Simulation summary

At the r2SCAN+rVV10 level, layered hexagonal (held flat) GaN with Mg on 4.17% of the cation sites and O on 4.17% of the anion sites (stress-free, one quasi-random Ga46Mg2N46O2 cell) shows an effective coordination number of Ga of 3.6, an average length of bonds to Ga of 1.938 Å, an effective coordination number of Mg of 4.1, an average length of bonds to Mg of 2.054 Å, an effective coordination number of N of 3.6 and an average length of bonds to N of 1.943 Å. At the rev-vdW-DF2//r2SCAN+rVV10 level, the reaction Zn(NMe2)* + F* → Zn vacancy + ZnF(NMe2)(g) at a top Zn atom (originally bonded to 5 F) on ZnF₂(110) (in-plane supercell area: 1.65 nm2) (remark: not checked against measurements) shows a desorption energy (E_des) of the etch product of 2.71 eV. At the HISS level, O-vacancy defect in a-In-Ga-Zn-O of metal composition In:Ga:Zn = 1:1:4 (atomic) (averaged over samples, Fermi level at EC, chemical potential from ½O₂) (remark: a learned potential made the glass; not checked against measurements) shows an E_f + Em (lowest formation energy, long-range migration barrier), q = +2 of 4.83 eV. According to r2SCAN+rVV10, a supported Rh3 cluster on low-cristobalite SiO₂(101) covered with OSiMe3 at 2.4 groups/nm² and OH at 2.4 groups/nm² (remark: this method missed its lab check; reactions weren't searched for, so a lower one may exist) has an energy difference E(surface bonds broken) − E(lowest intact form) of -1.88 eV. According to PBEsol, interstitial O diffusion in zinc-blende AlAs (path: the lowest for long-range travel, charge 0) (remark: a rival form or path lies close; not checked against measurements) has a migration volume (positive if pressure raises the barrier) of -9.1 Å^3, a minimum ∂Em/∂ε_biax over orientations, (001) plane, tensile strain positive of 35 meV/%, a strain derivative of the migration barrier for biaxial strain in the (001) plane (tensile positive), maximum over orientations of 48 meV/%, a minimum strain derivative of the migration barrier over orientations, uniaxial stress along [110] (tensile strain positive) of 0 meV/% and an upper limit over orientations of the slope of hopping barrier versus tensile strain, uniaxial loading along [110] of 34 meV/%. At the HSE06 on r2SCAN geometries level, an O atom (bonded to 2 In and 2 Zn; to 1 In and 2 Zn without the defect; 3.00 Å from the defect) at interstitial H (charge -1; as H on metal; nearest metals Ga at 1.6 Å, Zn at 2.1 Å, In at 3.1 Å, Zn at 3.2 Å and In at 3.3 Å) in a-In–Ga–Zn–O with cation ratio In:Ga:Zn = 3:1:2 (remark: such values missed their lab check; a learned potential made the glass; usually not the lowest form at this charge; includes a lasting rearrangement of the glass) shows a C_Q (e²qQ/h) of ¹⁷O of 1.62 MHz. According to r2SCAN + harmonic transition-state theory, an O vacancy near the interface of amorphous Al2O3 on β-Ga2O3(-201) (1.1 Å into the β-Ga2O3 from interface 1, total charge +1, reaction: H in the O vacancy → the vacancy + H on a nearby anion) (remark: one path at one site in one model; the products have a lower arrangement; only H's modes are counted; no tunnelling; not checked against measurements) has a reverse H/D kinetic isotope effect at 125 °C of 4.1 and a reverse H/D kinetic isotope effect at 400 °C of 2.4. According to r2SCAN+rVV10 on r2SCAN geometries, an excess Co atom in non-crystalline InGaZnO₄ (charge +2, Fermi level at the gap centre, ⟨lowest-energy site⟩ averaged over the simulation cells) (remark: not checked against measurements; a learned potential made the glass) has an incorporation energy with respect to bulk Co of -1.79 eV and an incorporation energy relative to an isolated Co atom of -6.68 eV.